DFT results

Q: What does BEEF-vdW give for tetragonal RuCu2Al3 in P4/mmm (remark: doubtful: it includes the strain energy of another functional's geometry)?
A: The formation energy from the elements is -0.41 eV/atom.